First-principles data

Q: What does HSE give for a vacancy–As defect pair (V_O–As_Si) in quartz (silica) in P3₂21, #154 (remark: the host may rearrange around As_Si–v_O(+1))?
A: The net spin moment (charge +1) is 0 μB.

Task: estimate the HSE result for a F–Bi defect pair (Fᵢ–Bi_Ge) in germanium.
Answer: net spin moment (charge 0) 0 μB

Task: estimate the HSE result for S at the As position in gallium arsenide.
Answer: net spin moment (charge +1) 0 μB

Task: estimate the HSE result for Te on Si's site next to interstitial N in diamond cubic Si in Fd-3m.
Answer: net spin moment (charge +1) 0 μB

Task: estimate the HSE result for La on Hf's site next to Sc on Hf's site in HfZrO4 in Pc (an ordered alloy) (remark: the host may rearrange around La_Hf–Sc_Hf(+2)).
Answer: net spin moment (charge +2) 2 μB

Q: What does HSE give for a C–S defect pair (Cᵢ–S_C) in cubic diamond (carbon) (remark: the host may rearrange around S_C–C_i(-1))?
A: The net spin moment (charge -1) is 1 μB.

Q: What does HSE give for a N–F defect pair (N_O–F_O) in zircon-type hafnium silicate (remark: the host may rearrange around F_O–N_O(-2))?
A: The net spin moment (charge -2) is 0 μB.

Task: estimate the HSE result for a H–Si defect pair (Hᵢ–Si_C) in 4H-silicon carbide in P6₃mc, #186.
Answer: net spin moment (charge +1) 0 μB and net spin moment (charge -1) 0 μB

Q: What does HSE give for a Sc–F defect pair (Sc_Hf–F_O) in ferroelectric orthorhombic hafnium oxide?
A: The net spin moment (charge +1) is 1 μB, the net spin moment (charge 0) is 0 μB and the net spin moment (charge -2) is 0 μB.

Q: What does HSE give for interstitial H next to interstitial H in BN in F-43m?
A: The net spin moment (charge +2) is 0 μB and the net spin moment (charge 0) is 0 μB.

Task: estimate the HSE result for a Ca–B defect pair (Ca_Ga–B_Ga) in gallium nitride.
Answer: net spin moment (charge +1) 2 μB, net spin moment (charge 0) 1 μB and net spin moment (charge -1) 0 μB

Task: estimate the HSE result for a beryllium divacancy (V_Be–V_Be) in bromellite (beryllium oxide) (remark: v_Be–v_Be can rearrange into a lower defect).
Answer: net spin moment (charge 0) 2 μB and net spin moment (charge -2) 2 μB

Q: What does HSE give for a F–Sr defect pair (Fᵢ–Sr_Zr) in monoclinic zirconia (remark: Sr_Zr–F_i(0) can rearrange into a lower defect; the host may rearrange around Sr_Zr–F_i(0); Sr_Zr–F_i can rearrange into a lower defect)?
A: The net spin moment (charge 0) is 1 μB.

Task: estimate the HSE result for a F–Al defect pair (F_O–Al_Ga) in β-gallium oxide.
Answer: net spin moment (charge +1) 0 μB

Q: What does HSE give for N at the S position in molybdenite (molybdenum disulfide) in P6₃/mmc, #194?
A: The net spin moment (charge 0) is 1 μB and the net spin moment (charge -1) is 0 μB.

Task: estimate the HSE result for a vacancy of In next to a vacancy of O in InGaZnO4 in P2/m (an ordered alloy).
Answer: net spin moment (charge 0) 1 μB and net spin moment (charge -1) 0 μB